{"formula": "In₇N₃As₃Sb", "sg": "Imm2", "xc": "GGA-PBEsol", "formation energy [eV per atom]": 0.09}
{"formula": "PtHf₃", "sg": "Pm3̄n", "xc": "LAK", "formation energy [eV per atom]": -0.52}
{"formula": "GaCrSe₃", "sg": "P2₁/m", "case": "in the ferromagnetic phase", "xc": "TM", "remark": "doubtful: it includes the strain energy of another functional's geometry", "formation energy [eV per atom]": -0.55}
{"formula": "Pb2Hg3SeTe4", "sg": "Immm", "xc": "r²SCAN", "formation energy [eV per atom]": -0.23}
{"formula": "Cs2CdF4", "sg": "I4/mmm", "xc": "OFR2", "remark": "doubtful: it includes the strain energy of another functional's geometry", "formation energy [eV per atom]": -2.54}
{"formula": "Cr₂Sr₂O₅", "sg": "Pmmm", "xc": "GGA-PBEsol", "formation energy [eV per atom]": -2.38}
{"formula": "Zn₄Au₅Si", "sg": "P4/mmm", "xc": "vdW-DF-cx", "remark": "doubtful: it includes the strain energy of another functional's geometry", "formation energy [eV per atom]": -0.14}
{"formula": "Ni2AgCu4", "sg": "Imm2", "xc": "GGA-PBEsol", "formation energy [eV per atom]": 0.08}
{"formula": "Ag₂MgGeTe₄", "sg": "P1", "xc": "r²SCAN", "formation energy [eV per atom]": -0.32}
{"formula": "ZnCd₆S₃Te₄", "sg": "R3m", "xc": "GGA-PBEsol", "formation energy [eV per atom]": -0.44}
{"formula": "WCs₂Br₄I₂", "sg": "I4/mmm", "xc": "r2SCAN-L", "remark": "doubtful: it includes the strain energy of another functional's geometry", "formation energy [eV per atom]": -1.20}
{"formula": "SnBr₂", "sg": "Pnma", "xc": "r2SCAN+rVV10", "formation energy [eV per atom]": -1.04, "lab value": "formation enthalpy -266.1 kJ/mol (298 K)"}
{"formula": "AsBi3Se2Te4", "sg": "Imm2", "xc": "r²SCAN", "formation energy [eV per atom]": 0.01}
{"formula": "Al₇GaP₂As₆", "sg": "Pm", "xc": "HSE", "formation energy [eV per atom]": -0.63}
{"formula": "MoPdGe2Si2", "sg": "R-3m", "xc": "r²SCAN", "formation energy [eV per atom]": 0.08}
{"formula": "AgCu2MnSe4", "sg": "Aem2", "xc": "GGA-PBEsol", "formation energy [eV per atom]": -0.14}
{"formula": "SnZnSe", "sg": "P3m1", "xc": "HSE", "formation energy [eV per atom]": -0.17}
{"formula": "NbSn", "sg": "P213", "xc": "optPBE-vdW", "formation energy [eV per atom]": -0.04}
{"formula": "Al₃NiCuIrY₃", "sg": "P6̄2m", "xc": "r²SCAN", "formation energy [eV per atom]": -0.69}
{"formula": "TaCo3", "sg": "P63/mmc", "xc": "BEEF-vdW", "formation energy [eV per atom]": -0.19}
{"formula": "BiAs5Se6Te3", "sg": "P3m1", "xc": "TM", "remark": "doubtful: it includes the strain energy of another functional's geometry", "formation energy [eV per atom]": -0.07}
{"formula": "BaTeH₆", "sg": "C2", "xc": "PET-MAD-S 1.6 (machine-learned potential)", "formation energy [eV per atom]": 0.20}
{"formula": "ZrNb2Al4", "sg": "I4/mmm", "xc": "HSE", "remark": "doubtful: it includes the strain energy of another functional's geometry", "formation energy [eV per atom]": -0.51}
{"formula": "Al₂GaIn₃As₆", "sg": "Cm", "xc": "r²SCAN", "formation energy [eV per atom]": -0.47}
{"formula": "Ga₄Zn₃PtSr₂", "sg": "P4̄m2", "xc": "GGA-PBEsol", "formation energy [eV per atom]": -0.46}
{"formula": "ThSe₂", "sg": "P4/nmm", "xc": "GGA-PBEsol", "formation energy [eV per atom]": -1.65}
{"formula": "BiInSe₂", "sg": "Cm", "xc": "PET-OMAD-S (machine-learned potential)", "formation energy [eV per atom]": -0.37}
{"formula": "Sb₂PTe₃", "sg": "Cm", "xc": "r2SCAN+D3(BJ)", "formation energy [eV per atom]": 0.04}
{"formula": "Sn₃VSe₈", "sg": "P3̄m1", "xc": "LDA", "remark": "doubtful: it includes the strain energy of another functional's geometry", "formation energy [eV per atom]": -0.35}
{"formula": "NaAu5Zn", "sg": "I-4m2", "xc": "BLYP", "formation energy [eV per atom]": -0.32}
{"formula": "Zn₆NiPtBa₂", "sg": "Fm3̄m", "xc": "GGA-PBEsol", "formation energy [eV per atom]": -0.28}
{"formula": "Cd4HgS4Te", "sg": "Cm", "xc": "SevenNet-0+D3(BJ) (machine-learned potential)", "formation energy [eV per atom]": -0.53}